First-principles data

Calculations on strontium stannate (SrSnO3) (space group R-3) with MS2 yield an electron effective mass of 0.36 m_e.